RuNi$_{6}$Zn (#123) by HSE06 => DOS within ~0.4 eV of E$_{F}$ 0.691 states/eV per atom
V$_{5}$S$_{8}$ (pentavanadium octasulfide) (#12), P-for-vanadium substitution (site 1 of 3), doped with 20% phosphorus by BLYP => DOS within ~0.4 eV of E$_{F}$ 0.630 states/eV per atom, spin polarization around the Fermi energy 28.75 %, total magnetic moment per cell 5.926 μ_B, largest local spin magnetic moment μ$_{spin}$ 1.287 μ_B
Hf$_{4}$SnGe (#124), Al-for-Ge substitution, doped with 25% aluminum by r²SCAN+D3(BJ)-ATM => DOS within ~0.4 eV of E$_{F}$ 0.474 states/eV per atom
ScHfZr$_{6}$ (#187) by OFR2 => DOS within ~0.4 eV of E$_{F}$ 0.957 states/eV per atom
SrPt$_{2}$GaGe (#129), neutral Ga self-interstitial, 30-atom simulation cell by HSE06 => DOS within ~0.4 eV of E$_{F}$ 0.371 states/eV per atom
Ru$_{4}$Al$_{3}$Ge$_{3}$ (#65) by LDA => DOS within ~0.4 eV of E$_{F}$ 0.550 states/eV per atom
Ca$_{2}$Ni$_{2}$Zn (#71), neutral Ni-site vacancy, 40-atom simulation cell by PBEsol => DOS within ~0.4 eV of E$_{F}$ 0.553 states/eV per atom
cubic rhenium trioxide (#221), Br-for-O substitution, substitution level 1/24 by HSE06 => DOS within ~0.4 eV of E$_{F}$ 0.211 states/eV per atom
Bi$_{2}$O$_{2}$Te (bismuth oxytelluride) (#139), As-for-Te substitution, substitution level 1/5 by PBEsol => DOS within ~0.4 eV of E$_{F}$ 0.180 states/eV per atom
Pb$_{2}$AsI (#160), neutral H interstitial defect, 28-atom simulation cell by GAM => DOS within ~0.4 eV of E$_{F}$ 0.176 states/eV per atom
BaPd$_{4}$Bi$_{2}$ (#136) by r²SCAN+SOC => DOS within ~0.4 eV of E$_{F}$ 0.536 states/eV per atom
Ba2Au4ZnGa3 (C222) by r²SCAN+rVV10 => DOS within ~0.4 eV of E$_{F}$ 0.500 states/eV per atom
Ti$_{3}$AlIr$_{4}$Co$_{16}$ (#215) by PBEsol => DOS within ~0.4 eV of E$_{F}$ 1.268 states/eV per atom, spin polarization around the Fermi energy -53.93 %, largest local spin magnetic moment μ$_{spin}$ 1.479 μ_B, formation energy referenced to the F$\bar{4}$3m phases of TiIrCo$_{4}$ and AlIrCo$_{4}$ 1.575 meV per atom
NiZnGa (#131), neutral Ni antisite on the Ga site, 24-atom simulation cell by PBEsol => DOS within ~0.4 eV of E$_{F}$ 0.439 states/eV per atom
Ti$_{4}$Co$_{7}$Si$_{6}$ (#229) by HSE06 => DOS within ~0.4 eV of E$_{F}$ 0.622 states/eV per atom
Hf2CrIn (P4/mmm), Sn substituting for In, 1 in 8 by PBEsol => DOS within ~0.4 eV of E$_{F}$ 0.700 states/eV per atom
CrGaAl2 (I4/mmm) by mBEEF => DOS within ~0.4 eV of E$_{F}$ 0.281 states/eV per atom, largest local spin magnetic moment μ$_{spin}$ 2.865 μ_B
La$_{2}$Zn$_{5}$Al$_{3}$ (#115) by HSE06 => DOS within ~0.4 eV of E$_{F}$ 0.350 states/eV per atom
Co9B2Ge4 (I-42m), neutral B interstitial, 30-atom cell by PBEsol => DOS within ~0.4 eV of E$_{F}$ 0.876 states/eV per atom, spin polarization around the Fermi energy -10.37 %, total magnetic moment per cell 3.815 μ_B, largest local spin magnetic moment μ$_{spin}$ 0.357 μ_B
La$_{3}$Cu$_{4}$P$_{4}$ (#71), neutral La-site vacancy (14-fold site), 33-atom simulation cell by r²SCAN+D3(BJ)-ATM => DOS within ~0.4 eV of E$_{F}$ 0.301 states/eV per atom
Sn$_{5}$Ge$_{11}$ (#8), In-for-Sn substitution (site 1 of 5), substitution level 1/15 by r2SCAN => DOS within ~0.4 eV of E$_{F}$ 0.077 states/eV per atom
Hf3NbAl8 (R3m), neutral Al vacancy (site 2 of 4), 48-atom cell by HSE06 => DOS within ~0.4 eV of E$_{F}$ 0.260 states/eV per atom
Mo$_{12}$Ir$_{2}$PtAl (#25), neutral Ir antisite on the Mo site (next to 3 Ir, 10 Mo and 1 Pt), 32-atom simulation cell by vdW-DF2 => DOS within ~0.4 eV of E$_{F}$ 0.855 states/eV per atom
Hf$_{4}$NiSi (#124), Al-for-Ni substitution, substitution level 1/4 by PBEsol => DOS within ~0.4 eV of E$_{F}$ 0.935 states/eV per atom
Ru6NiCu2Al5 (P4mm) by HSE06 => DOS within ~0.4 eV of E$_{F}$ 0.691 states/eV per atom
TaNbC2 (P-3m1) by r2SCAN => DOS within ~0.4 eV of E$_{F}$ 0.407 states/eV per atom
UNi4Zn (F-43m), neutral U vacancy, 24-atom cell by LDA => DOS within ~0.4 eV of E$_{F}$ 1.041 states/eV per atom
Si7C5Ge2 (I-4m2), Bi substituting for Si (site 4 of 4), 7.14% Bi by PBEsol => DOS within ~0.4 eV of E$_{F}$ 0.228 states/eV per atom
Ni$_{6}$SiSb (#123) by HSE06 => DOS within ~0.4 eV of E$_{F}$ 0.357 states/eV per atom
FeSi2 (P4/mmm), Sc substituting for Fe, 25% Sc by EV93 => DOS within ~0.4 eV of E$_{F}$ 0.468 states/eV per atom, spin polarization around the Fermi energy 29.30 %, total magnetic moment per cell 4.408 μ_B, largest local spin magnetic moment μ$_{spin}$ 1.241 μ_B
SnGe$_{4}$ (#12), Sb-for-Sn substitution, substitution level 1/6 by r2SCAN => DOS within ~0.4 eV of E$_{F}$ 0.201 states/eV per atom
MnRhP (#157), Ru-for-Rh substitution, substitution level 1/9 by mBEEF => DOS within ~0.4 eV of E$_{F}$ 0.422 states/eV per atom, spin polarization around the Fermi energy -49.03 %, total magnetic moment per cell 29.64 μ_B, largest local spin magnetic moment μ$_{spin}$ 3.626 μ_B